a-GeSe, reaction Ge-Se + H2 → Ge-H + H-Se of one molecule with one Ge-Se bond, single representative bond, d(Ge–Se) = 2.38 Å, ∠Ge–Se–Ge = 105°, attacked Ge bonded to 2 Se + 2 Ge, leaving Se to 2 Ge / PBE0-D3(BJ) on r2SCAN+rVV10 geometries (remark: barely checked against measurements; a learned potential made the glass; other bonds change too; probably about 0.2 eV too low, to judge by coupled cluster on molecules) / transition state energy ETS (referenced to the free gas and pristine glass): 1.85 eV / activation energy Ea from the lowest-energy pre-reaction state at the bond: 1.33 eV
amorphous Si:H at 10 at.% H concentration (cell composition H₁₂Si₁₀₈), reaction Si-Si + HBr → Si-Br + H-Si of one molecule with one Si-Si bond, single site chosen for low TS energy: bond length 2.43 Å, attacked Si bound to 4 Si, leaving Si bound to 4 Si at 94°, 104° and 126° to the reacting bond / rev-vdW-DF2 on r2SCAN+rVV10 geometries (remark: barely checked against measurements; a learned potential made the glass; some cells of the glass have a lower form; probably about 0.2 eV too low, to judge by coupled cluster on molecules) / transition state energy ETS (referenced to the free gas and pristine glass): -0.20 eV